First-principles data

Q: What does HSE06 give for a Pd dopant on an Al site (PdAl) in w-aluminum nitride (spin-polarized, total moment 3 μB at charge state 0 and 2 μB at charge state -1) (remark: such values missed their lab check)?
A: The Franck–Condon energy E_FC in final charge state 0, from the ground-state geometry of initial charge state -1 is 0.56 eV, the Huang–Rhys S of the final charge state 0 after a vertical transition at the geometry of charge state -1 is 7.9, the effective harmonic phonon energy of the q = 0 potential energy curve in the 0/-1 configuration coordinate diagram is 59 meV, the Franck–Condon energy E_FC in final charge state -1, from the ground-state geometry of initial charge state 0 is 0.58 eV, the Huang–Rhys S of the final charge state -1 after a vertical transition at the geometry of charge state 0 is 8.2 and the effective harmonic phonon energy of the q = -1 potential energy curve in the 0/-1 configuration coordinate diagram is 59 meV.

Q: What does HSE06 give for a C dopant on a Si site complexed with a vacancy on the N sublattice (CSi–VN) in β-silicon nitride in P63/m, No. 176 (N sublattice position coordinated by 3 Si atoms, mean separation 1.73 Å, total spin magnetization 0 μB (charge state +1), 1 μB (charge state 0)) (remark: such values missed their lab check)?
A: The Franck–Condon energy E_FC in final charge state +1, from the ground-state geometry of initial charge state 0 is 1.17 eV, the Huang–Rhys S of the final charge state +1 after a vertical transition at the geometry of charge state 0 is 13, the effective harmonic phonon energy of the q = +1 potential energy curve in the +1/0 configuration coordinate diagram is 84 meV, the Franck–Condon energy E_FC in final charge state 0, from the ground-state geometry of initial charge state +1 is 0.85 eV, the Huang–Rhys S of the final charge state 0 after a vertical transition at the geometry of charge state +1 is 10 and the effective harmonic phonon energy of the q = 0 potential energy curve in the +1/0 configuration coordinate diagram is 75 meV.

Q: What does r2SCAN give for a Mo dopant on an In site complexed with a vacancy on the In sublattice (MoIn–VIn) in cubic indium(III) oxide (In sites with 6 O ligands, mean bond length 2.19 Å, and 6 O ligands, mean bond length 2.19 Å, net spin moment 0 μB when the charge is +2 and 1 μB when it is +1, metastable geometry at charge +1) (remark: one charge is never the lowest (negative U); such values missed their lab check)?
A: The Franck–Condon energy E_FC in final charge state +2, from the ground-state geometry of initial charge state +1 is 0.86 eV, the Huang–Rhys S of the final charge state +2 after a vertical transition at the geometry of charge state +1 is 21, the effective harmonic phonon energy of the q = +2 potential energy curve in the +2/+1 configuration coordinate diagram is 36 meV and the effective harmonic phonon energy of the q = +1 potential energy curve in the +2/+1 configuration coordinate diagram is 35 meV.

Task: estimate the DD-r²SCAN result for a vacancy of Zr in ZrSiO4 in I41/amd (net spin 1 μB at charge -3 and 0 μB at charge -4) (remark: one charge is never the lowest (negative U); such values missed their lab check).
Answer: Franck–Condon energy E_FC in final charge state -3, from the ground-state geometry of initial charge state -4 1.33 eV, Huang–Rhys S of the final charge state -3 after a vertical transition at the geometry of charge state -4 26, effective harmonic phonon energy of the q = -3 potential energy curve in the -3/-4 configuration coordinate diagram 45 meV, Franck–Condon energy E_FC in final charge state -4, from the ground-state geometry of initial charge state -3 1.65 eV, Huang–Rhys S of the final charge state -4 after a vertical transition at the geometry of charge state -3 28 and effective harmonic phonon energy of the q = -4 potential energy curve in the -3/-4 configuration coordinate diagram 54 meV

Q: What does DD-r²SCAN give for N on C's site next to a vacancy of Si in 4H-SiC in P63mc (on the hexagonal site of C and the quasi-cubic site of Si, net spin 1 μB at charge -2 and 0 μB at charge -3) (remark: such values missed their lab check)?
A: The Franck–Condon energy E_FC in final charge state -2, from the ground-state geometry of initial charge state -3 is 0.39 eV, the Huang–Rhys S of the final charge state -2 after a vertical transition at the geometry of charge state -3 is 5.3, the effective harmonic phonon energy of the q = -2 potential energy curve in the -2/-3 configuration coordinate diagram is 67 meV, the Franck–Condon energy E_FC in final charge state -3, from the ground-state geometry of initial charge state -2 is 0.43 eV, the Huang–Rhys S of the final charge state -3 after a vertical transition at the geometry of charge state -2 is 5.4 and the effective harmonic phonon energy of the q = -3 potential energy curve in the -2/-3 configuration coordinate diagram is 72 meV.

Task: estimate the r2SCAN result for a Mg dopant on a Hf site complexed with a vacancy on the O sublattice (MgHf–VO) in HfZrO4 (HZO) in Pc, No. 7 (O position, neighbour shell 2 Hf + 1 Zr averaging 2.11 Å, spin moment 1 μB at q = +1, 0 μB at q = 0) (remark: one charge is never the lowest (negative U); from an extrapolated curve; such values missed their lab check).
Answer: Franck–Condon energy E_FC in final charge state +1, from the ground-state geometry of initial charge state 0 0.80 eV and Huang–Rhys S of the final charge state +1 after a vertical transition at the geometry of charge state 0 21

Q: What does HSE06 give for a Fe dopant on a Mg site (FeMg) in rock-salt magnesia (spin-polarized, total moment 5 μB at charge state +1 and 4 μB at charge state 0) (remark: such values missed their lab check)?
A: The Franck–Condon energy E_FC in final charge state +1, from the ground-state geometry of initial charge state 0 is 1.21 eV, the Huang–Rhys S of the final charge state +1 after a vertical transition at the geometry of charge state 0 is 15, the effective harmonic phonon energy of the q = +1 potential energy curve in the +1/0 configuration coordinate diagram is 75 meV, the Franck–Condon energy E_FC in final charge state 0, from the ground-state geometry of initial charge state +1 is 1.24 eV, the Huang–Rhys S of the final charge state 0 after a vertical transition at the geometry of charge state +1 is 16 and the effective harmonic phonon energy of the q = 0 potential energy curve in the +1/0 configuration coordinate diagram is 74 meV.

Task: estimate the HISS result for a F dopant on an O site complexed with a vacancy on the Ga sublattice (FO–VGa) in monoclinic gallium(III) oxide (mean bond lengths 1.84 Å to the 4 O neighbours of the Ga site and 1.91 Å to the 3 Ga neighbours of the O site, net magnetization 1 μB at charge -1 and 0 μB at charge -2, metastable configuration of charge -1) (remark: such values missed their lab check).
Answer: Franck–Condon energy E_FC in final charge state -1, from the ground-state geometry of initial charge state -2 1.43 eV, Huang–Rhys S of the final charge state -1 after a vertical transition at the geometry of charge state -2 35, effective harmonic phonon energy of the q = -1 potential energy curve in the -1/-2 configuration coordinate diagram 36 meV, Franck–Condon energy E_FC in final charge state -2, from the ground-state geometry of initial charge state -1 1.53 eV, Huang–Rhys S of the final charge state -2 after a vertical transition at the geometry of charge state -1 34 and effective harmonic phonon energy of the q = -2 potential energy curve in the -1/-2 configuration coordinate diagram 40 meV

Task: estimate the HISS result for a Si dopant on an As site complexed with a vacancy on the Ga sublattice (SiAs–VGa) in zinc-blende gallium(III) arsenide in F-43m, No. 216 (spin-polarized, total moment 1 μB at charge state -1 and 0 μB at charge state -2) (remark: one charge is never the lowest (negative U); such values missed their lab check).
Answer: Franck–Condon energy E_FC in final charge state -1, from the ground-state geometry of initial charge state -2 0.20 eV, Huang–Rhys S of the final charge state -1 after a vertical transition at the geometry of charge state -2 16, effective harmonic phonon energy of the q = -1 potential energy curve in the -1/-2 configuration coordinate diagram 12 meV, Franck–Condon energy E_FC in final charge state -2, from the ground-state geometry of initial charge state -1 0.35 eV, Huang–Rhys S of the final charge state -2 after a vertical transition at the geometry of charge state -1 25 and effective harmonic phonon energy of the q = -2 potential energy curve in the -1/-2 configuration coordinate diagram 13 meV

Task: estimate the DD-r²SCAN result for a N dopant on an O site complexed with a Ta dopant on a Hf site (NO–TaHf) in monoclinic hafnia in P21/c, No. 14 (O sublattice position coordinated by 4 Hf atoms, mean separation 2.20 Å, total spin magnetization 0 μB (charge state 0), 1 μB (charge state -1)) (remark: such values missed their lab check).
Answer: Franck–Condon energy E_FC in final charge state 0, from the ground-state geometry of initial charge state -1 0.91 eV, Huang–Rhys S of the final charge state 0 after a vertical transition at the geometry of charge state -1 16, effective harmonic phonon energy of the q = 0 potential energy curve in the 0/-1 configuration coordinate diagram 50 meV, Franck–Condon energy E_FC in final charge state -1, from the ground-state geometry of initial charge state 0 0.86 eV, Huang–Rhys S of the final charge state -1 after a vertical transition at the geometry of charge state 0 16 and effective harmonic phonon energy of the q = -1 potential energy curve in the 0/-1 configuration coordinate diagram 47 meV

Q: What does HSE06 give for Zn on B's site in zinc-blende BP in F-43m (remark: unreliable, as a larger cell changes the relaxation energy greatly; not checked against measurements)?
A: The relaxation energy E_rel (electron capture, initial charge 0) is 0.18 eV.

Task: estimate the HSE06 result for Ta on Ge's site in alpha-GeSe in Pnma (remark: a charge may not be stable; unreliable, as a larger cell changes the relaxation energy greatly).
Answer: relaxation energy E_rel (electron capture, initial charge +1) 0.52 eV

Q: What does DD-r²SCAN give for a Hf dopant on an Al site complexed with interstitial H (Hf(Al)–H(i)) in alpha-aluminum oxide in R-3c, No. 167 (spin-polarized, total moment 1 μB at charge state +1 and 0 μB at charge state 0) (remark: one charge is never the lowest (negative U); such values missed their lab check)?
A: The Franck–Condon energy E_FC in final charge state +1, from the ground-state geometry of initial charge state 0 is 1.86 eV, the Huang–Rhys S of the final charge state +1 after a vertical transition at the geometry of charge state 0 is 34, the effective harmonic phonon energy of the q = +1 potential energy curve in the +1/0 configuration coordinate diagram is 48 meV, the Franck–Condon energy E_FC in final charge state 0, from the ground-state geometry of initial charge state +1 is 1.90 eV, the Huang–Rhys S of the final charge state 0 after a vertical transition at the geometry of charge state +1 is 34 and the effective harmonic phonon energy of the q = 0 potential energy curve in the +1/0 configuration coordinate diagram is 50 meV.

Q: What does r2SCAN give for a Te dopant on an O site (TeO) in wurtzite zinc(II) oxide (spin-polarized, total moment 0 μB at charge state +2 and 1 μB at charge state +1) (remark: one charge would lose its carrier to a band; from an extrapolated curve; such values missed their lab check)?
A: The Franck–Condon energy E_FC in final charge state +2, from the ground-state geometry of initial charge state +1 is 0.60 eV and the Franck–Condon energy E_FC in final charge state +1, from the ground-state geometry of initial charge state +2 is 1.76 eV.

Q: What does HSE06 give for interstitial O (O(i)) in monoclinic zirconium dioxide (spin-polarized, total moment 1 μB at charge state -1 and 0 μB at charge state -2) (remark: one charge is never the lowest (negative U); such values missed their lab check)?
A: The Franck–Condon energy E_FC in final charge state -1, from the ground-state geometry of initial charge state -2 is 1.54 eV, the Huang–Rhys S of the final charge state -1 after a vertical transition at the geometry of charge state -2 is 45, the effective harmonic phonon energy of the q = -1 potential energy curve in the -1/-2 configuration coordinate diagram is 31 meV, the Franck–Condon energy E_FC in final charge state -2, from the ground-state geometry of initial charge state -1 is 1.88 eV, the Huang–Rhys S of the final charge state -2 after a vertical transition at the geometry of charge state -1 is 52 and the effective harmonic phonon energy of the q = -2 potential energy curve in the -1/-2 configuration coordinate diagram is 33 meV.

Task: estimate the DD-r²SCAN result for Sc on Sn's site in rutile SnO2 in P42/mnm (net spin 2 μB at charge +1 and 1 μB at charge 0) (remark: from an extrapolated curve; such values missed their lab check).
Answer: Franck–Condon energy E_FC in final charge state +1, from the ground-state geometry of initial charge state 0 1.27 eV and Huang–Rhys S of the final charge state +1 after a vertical transition at the geometry of charge state 0 39

Q: What does r²SCAN with HSE06 band edges give for interstitial Cl (Cl(i)) in Al7GaN8 in Cm, No. 8 (ordered alloy) (remark: a lower state may be missing; not converged with the cell's size)?
A: The Franck-Condon shift d_FC for capture of a hole by a center of charge -1 is 1.04 eV and the photoluminescence linewidth at 300 K for recombination of a valence-band hole with the defect in charge state -1 is 0.68 eV.

Task: estimate the r2SCAN result for a substitutional Au atom complexed with a substitutional Ge atom (AuSi–GeSi) in diamond cubic silicon (net spin moment: 3 μB for charge 0, 2 μB for charge -1, metastable defect configuration for charge -1) (remark: the spin is unsure; the pair isn't bound at some charges; such values missed their lab check).
Answer: Franck–Condon energy E_FC in final charge state 0, from the ground-state geometry of initial charge state -1 0.13 eV, Huang–Rhys S of the final charge state 0 after a vertical transition at the geometry of charge state -1 8.9, effective harmonic phonon energy of the q = 0 potential energy curve in the 0/-1 configuration coordinate diagram 15 meV, Franck–Condon energy E_FC in final charge state -1, from the ground-state geometry of initial charge state 0 0.07 eV, Huang–Rhys S of the final charge state -1 after a vertical transition at the geometry of charge state 0 4.7 and effective harmonic phonon energy of the q = -1 potential energy curve in the 0/-1 configuration coordinate diagram 14 meV

Task: estimate the HISS result for an Al dopant on a Zn site complexed with a Li dopant on a Zn site (AlZn–LiZn) in InGaZnO4 (IGZO) in P2/m, No. 10 (ordered-cation model, N↑ − N↓ equivalent to 1 μB at q = +1 and 0 μB at q = 0) (remark: from an extrapolated curve; such values missed their lab check).
Answer: Franck–Condon energy E_FC in final charge state +1, from the ground-state geometry of initial charge state 0 1.55 eV and Huang–Rhys S of the final charge state +1 after a vertical transition at the geometry of charge state 0 53

Task: estimate the HSE06 result for a Co dopant on an Al site (CoAl) in rhombohedral LAO (spin-polarized, total moment 1 μB at charge state +1 and 0 μB at charge state 0) (remark: such values missed their lab check).
Answer: Franck–Condon energy E_FC in final charge state +1, from the ground-state geometry of initial charge state 0 0.78 eV, Huang–Rhys S of the final charge state +1 after a vertical transition at the geometry of charge state 0 15, effective harmonic phonon energy of the q = +1 potential energy curve in the +1/0 configuration coordinate diagram 43 meV, Franck–Condon energy E_FC in final charge state 0, from the ground-state geometry of initial charge state +1 0.81 eV, Huang–Rhys S of the final charge state 0 after a vertical transition at the geometry of charge state +1 15 and effective harmonic phonon energy of the q = 0 potential energy curve in the +1/0 configuration coordinate diagram 45 meV

Task: estimate the HISS result for an oxygen divacancy (VO–VO) in quartz (silicon dioxide) in P3221, No. 154 (spin-polarized, total moment 0 μB at charge state +2 and 1 μB at charge state +1) (remark: one charge is never the lowest (negative U); an unsure charge correction; such values missed their lab check).
Answer: Franck–Condon energy E_FC in final charge state +2, from the ground-state geometry of initial charge state +1 1.73 eV, Huang–Rhys S of the final charge state +2 after a vertical transition at the geometry of charge state +1 45, effective harmonic phonon energy of the q = +2 potential energy curve in the +2/+1 configuration coordinate diagram 33 meV, Franck–Condon energy E_FC in final charge state +1, from the ground-state geometry of initial charge state +2 1.82 eV, Huang–Rhys S of the final charge state +1 after a vertical transition at the geometry of charge state +2 38 and effective harmonic phonon energy of the q = +1 potential energy curve in the +2/+1 configuration coordinate diagram 42 meV

Task: estimate the HSE06 result for a Ru dopant on a Ti site (RuTi) in rutile (titania) (spin-polarized, total moment 1 μB at charge state -1 and 0 μB at charge state -2) (remark: depends on the cell's size; such values missed their lab check).
Answer: Franck–Condon energy E_FC in final charge state -1, from the ground-state geometry of initial charge state -2 0.56 eV, Huang–Rhys S of the final charge state -1 after a vertical transition at the geometry of charge state -2 12, effective harmonic phonon energy of the q = -1 potential energy curve in the -1/-2 configuration coordinate diagram 34 meV, Franck–Condon energy E_FC in final charge state -2, from the ground-state geometry of initial charge state -1 0.52 eV, Huang–Rhys S of the final charge state -2 after a vertical transition at the geometry of charge state -1 11 and effective harmonic phonon energy of the q = -2 potential energy curve in the -1/-2 configuration coordinate diagram 33 meV

Task: estimate the HISS result for Ag on Ga's site in CuAu-I ordered InGaAs2 in P-4m2 (net spin 1 μB at charge -1 and 0 μB at charge -2) (remark: such values missed their lab check).
Answer: Franck–Condon energy E_FC in final charge state -1, from the ground-state geometry of initial charge state -2 0.10 eV, Huang–Rhys S of the final charge state -1 after a vertical transition at the geometry of charge state -2 7.4, effective harmonic phonon energy of the q = -1 potential energy curve in the -1/-2 configuration coordinate diagram 12 meV, Franck–Condon energy E_FC in final charge state -2, from the ground-state geometry of initial charge state -1 0.11 eV, Huang–Rhys S of the final charge state -2 after a vertical transition at the geometry of charge state -1 7.7 and effective harmonic phonon energy of the q = -2 potential energy curve in the -1/-2 configuration coordinate diagram 12 meV

Q: What does r2SCAN give for a vacancy of Ga next to interstitial F in wurtzite GaN in P63mc (net spin 2 μB at charge 0 and 1 μB at charge -1) (remark: the same atoms are lower as another defect; the spin is unsure; such values missed their lab check)?
A: The Franck–Condon energy E_FC in final charge state 0, from the ground-state geometry of initial charge state -1 is 0.37 eV, the Huang–Rhys S of the final charge state 0 after a vertical transition at the geometry of charge state -1 is 9.0, the effective harmonic phonon energy of the q = 0 potential energy curve in the 0/-1 configuration coordinate diagram is 30 meV, the Franck–Condon energy E_FC in final charge state -1, from the ground-state geometry of initial charge state 0 is 0.37 eV, the Huang–Rhys S of the final charge state -1 after a vertical transition at the geometry of charge state 0 is 8.1 and the effective harmonic phonon energy of the q = -1 potential energy curve in the 0/-1 configuration coordinate diagram is 34 meV.